Calculated properties

r2SCAN+rVV10 predicts that Al1 Te8 Ti4 (No. 216) has a VB1–VB2 splitting in the spin channel of the VBM of 0.00 eV.